First-principles data

Calculations on AlGaN of 90% aluminum composition grown at 1120 °C and Δμ(N) = −0.18 eV with 10^17.6 silicon atoms per cm³ with r2SCAN (Freysoldt) yield a log₁₀(n/cm⁻³) of 16.46 and a donor supersaturation of 0.0744 eV.